DFT results

compound & system & functional & surface energy [J/m²] \\
\hline
yellow-phase CsPbI$_{3}$ (010) & 9.5 Å film & GGA-PBEsol & 0.16 \\